DFT results

Task: estimate the vdW-DF result for Mn₂FeAl₃ [P4/mmm, tetragonal] (remark: doubtful: it includes the strain energy of another functional's geometry).
Answer: E_form -0.2 eV/atom

Experiment gives Mg3N2 (Ia-3) a formation enthalpy of -461 kJ/mol, or -0.956 eV/atom (cubic).
Task: estimate the PET-MAD-S 1.6 (machine-learned potential) result for Mg₃N₂ (trimagnesium dinitride) [Ia3̄, cubic].
Answer: E_form -0.9 eV/atom

Q: What does WC give for Pd5Se [C2/m] (remark: doubtful: it includes the strain energy of another functional's geometry)?
A: The E_form is -0.1 eV/atom.

Q: What does MS0 give for ScZrFeSi₂ [C2/m, monoclinic] (remark: doubtful: it includes the strain energy of another functional's geometry)?
A: The E_form is -0.7 eV/atom.